{"formula": "BrI2Li3", "sg": "No. 44", "case": "Se_I, 1 in 18", "xc": "r2SCANh", "computed widest gap near the Fermi level [eV]": 3.563, "computed gap between filled and empty levels [eV]": 1.702, "net spin moment of the cell [μB]": 1, "largest spin moment on one atom [μB]": 0.495}